At the RPBE//r2SCAN+rVV10 level, the reaction O-H* + SiI4 → O-SiI3* + HI (first ligand exchange) on α-cristobalite SiO2(101) at a hydroxyl coverage of 4.9 nm⁻² (one OH per silanol Si) (1.63 nm² surface cell) (remark: not checked against measurements) shows an adsorption energy before reaction (negative if bound) of 0.32 eV, a reaction energy (from the separated reactants to the separated products) of 0.01 eV, a reaction energy (from the separated reactants to the separated products, at the best site found) of 0.08 eV, a reaction energy (from the separated reactants to the adsorbed products, before desorption) of 0.05 eV and a desorption energy of the gaseous product of -0.04 eV.

According to r2SCAN+rVV10, the ligand transfer F* + B(CH3)3 → CH3* + BF(CH3)2, which hands CH3 to a top Al atom (originally bonded to 5 F) on AlF3 in amorphous form (surface unit cell of 1.39 nm²) (remark: not checked against measurements; one site of one small amorphous model) has an adsorption energy before reaction (negative if bound) of -0.64 eV, a reaction energy (from the separated reactants to the separated products) of 0.31 eV, a reaction energy (from the separated reactants to the adsorbed products, before desorption) of -0.09 eV and a desorption energy of the gaseous product of 0.40 eV.

At the RPBE//r2SCAN+rVV10 level, the etch step Br2(g) → Br (on a further Ge) + Br (on the site's own Ge), with the surface's Ge-Ge and Ge-Ge parted, and Ge-H formed (the first reaction of Br2 near the Ge-Ge chain bond of (*Ge)(*GeH)2GeH) on H/Ge(110) at a coverage of one H on every top-layer Ge atom (1.36 nm² supercell) (remark: not checked against measurements) shows an adsorption energy before reaction (negative if bound) of -0.05 eV and a reaction energy (from the separated reactants to the product) of -0.34 eV.

According to r2SCAN+rVV10, the ligand transfer Cl* + Sn(acac)2 → acac* + SnCl(acac), which hands acac to a top Cu atom (originally bonded to 4 Cl) on CuCl2 surface with (001) orientation (surface unit cell of 1.67 nm²) (remark: not checked against measurements; a lower magnetic state may exist; its electronic state is in doubt; the gas is oxidised by the surface as it binds) has an adsorption energy before reaction (negative if bound) of -1.72 eV.

According to r2SCAN+rVV10, the ligand transfer F* + AlCl2(CH3) → Cl* + AlFCl(CH3), which hands Cl to a top Al atom (originally bonded to 2 O and 2 F) on fluorine-passivated α-Al2O3(0001) with 10.2 fluorine atoms per nm² (surface unit cell of 1.37 nm²) (remark: not checked against measurements; the starting site has a lower form) has an adsorption energy before reaction (negative if bound) of -1.67 eV, a reaction energy (from the separated reactants to the separated products) of -0.04 eV, a reaction energy (from the separated reactants to the adsorbed products, before desorption) of -1.42 eV and a desorption energy of the gaseous product of 1.39 eV.

According to HSE06-D3(BJ)//r2SCAN+rVV10 with a ωB97M-V cluster correction, the etch step (*Si)SiBr3 + Br(g) → *Si• + SiBr4(g) (Br• breaking the last Si-Si back bond; once the site has reacted with 2 HBr) on Si(100)-(2×1):H with one H on each dimer atom (surface unit cell of 1.18 nm²) (remark: not checked against measurements; without the halogen atom's spin-orbit coupling) has an adsorption energy before reaction (negative if bound) of -0.26 eV.

According to HSE06-D3(BJ)//r2SCAN+rVV10, the etch step HF(g) → F (on 1 Zn) + H (on 1 S), with the surface's Zn-S parted (HF splitting its H-F bond, starting over Zn and S) on bare ZnS(110) (zinc-blende phase) (surface unit cell of 1.22 nm²) (remark: not checked against measurements) has an adsorption energy before reaction (negative if bound) of -0.55 eV and an energy of the same dissociation (from the separated reactants to its lowest product found, which may be bonded otherwise than in the equation) of 0.26 eV.

According to RPBE//r2SCAN+rVV10, the reaction GeH4(g) → GeH3* + H* (dissociative adsorption; GeH3 goes to the B atom and H to the Ge atom) at the two atoms of one dimer (bare Ge and bare B) on clean Ge(001)-(2×1) surface (surface cell area 2.56 nm²) (remark: not checked against measurements) has an adsorption energy before reaction (negative if bound) of 0.14 eV and a reaction energy (from the separated reactants to the product, at the best site found) of -1.27 eV.